Compound	Space group	Case	Functional	Remark	Result
a-SiO2 with an OH site density of 4.1 sites/nm²	-	reaction O-H* + Ru(acac)2(CO)2 → O-Ru(acac)(CO)2* + Hacac (Ru(acac)2(CO)2 = bis(acetylacetonato)dicarbonylruthenium) at a full inhibitor layer of (dimethylamino)trimethylsilane (bound by SiMe3(NMe2) + H* → SiC3H9* + C2H7N; 2.8 per nm²), less one molecule per cell,, at a gas pressure of 10 Pa, in a 1.45 nm² simulation cell	transition-state theory on optB88-vdW//r²SCAN+rVV10	not checked against measurements; crowded by its periodic images; from a constrained structure, not a true saddle; one patch of a glass that a learned potential made; the slab has a lower form; the top may be a constrained point on the way into the layer; with estimated vibrations	Arrhenius activation energy of the surface reaction starting from the adsorbed state at 250 °C 1.46 eV; log10[k(250 °C)/s⁻¹] for the adsorbed precursor state reacting -3.0
PdSi (palladium silicide)	Pnma	Pd on the Si site (Pd_Si)	r2SCAN meta-GGA	-	relaxation volume in a 96-site supercell 2.2 Å³; Bader net charge of the palladium atom in the antisite defect -0.41 e